Sc4CPb2 in I4/mmm, #139
functional: HSE06
elastic constant C44: 30.49 GPa
Poisson's ratio (Hill average): 0.240
longitudinal speed of sound in a polycrystal: 4.715 km/s
transverse speed of sound in a polycrystal: 2.756 km/s
elastic Debye temperature: 327.2 K